DFT results

[r2SCANh] Cu₂UP₂O₁₀ (space group C2/m), N substituting for O (site 4 of 4), 1-in-20 replacement (remark: doubtful): calculated largest spacing between adjacent energy levels near the Fermi level = 2.444 eV
[M06-SX] MgAl2O4 (space group Cmcm): calculated largest spacing between adjacent energy levels near the Fermi level = 7.944 eV, calculated highest occupied to lowest unoccupied eigenvalue gap = 7.944 eV